When a neutral Ta vacancy in TaNbN [P4/nmm] (24-atom cell) is calculated with r²SCAN+SOC, the average DOS within approximately ±0.4 eV of the Fermi level is 0.626 states/eV per atom. When the (100) face of Al<sub>2</sub>NiTi [I4/mmm] (6.5 Å thick film) is calculated with DFT-LDA (remark: doubtful), the E<sub>vac</sub> − E<sub>F</sub> is 4.34 eV. When a two-dimensional (2D) nanosheet of WNbS<sub>4</sub> [Pmmn] (1-layer-thick film) is calculated with GGA-PBE (remark: doubtful: it includes the strain energy of another functional's geometry), the enthalpy of formation is -0.96 eV/atom. When Al<sub>2</sub>AgNiRu [I4mm] is calculated with GGA-PBEsol, the lowest optical phonon frequency at Γ (imaginary shown as negative) is 110.3 cm-1. We ran GGA-PBE on the (10-10) face of aluminum nitride (AlN) (13.5 Å thick film) and found that its average nearest-neighbor distance ⟨d<sub>NN</sub>⟩ is 1.864 Å, its slab thickness between the outermost nuclei is 11.69 Å and its shortest interatomic contact is 1.779 Å. We ran GGA-PBE on N substituting for C (next to 6 Ta) in Ta2TiC3 [C2/m] (under -0.75% of biaxial strain in the (11-20) plane ({110} on the underlying cubic axes), 1 in 12) and found that its ΔE<sub>sub</sub> is -0.71 eV. When NiRuGe<sub>2</sub> [P2<sub>1</sub>] is calculated with PET-OMat-S (machine-learned potential), the enthalpy of formation is -0.25 eV/atom. When a two-dimensional (2D) nanosheet of 3R-molybdenum disulfide (4-layer stack) is calculated with r²SCAN+rVV10, the theoretical direct gap E<sub>g</sub>,dir is 1.649 eV.